Simulation summary

underdense amorphous InGaZnO4 of density 4.75 g/cm³, O atom (bonded to 2 In and 1 Zn; 2.98 Å from the defect) at an O vacancy (charge +2; the missing O was bonded to 1 In and 2 Ga; nearest metals Ga at 1.9 Å, Ga at 2.0 Å, In at 2.4 Å, Ga at 3.3 Å and Ga at 3.5 Å)
functional: HSE06 on r²SCAN geometries
remark: such values missed their lab check; a learned potential made the glass
oxygen-17 quadrupolar coupling C_Q: 6.49 MHz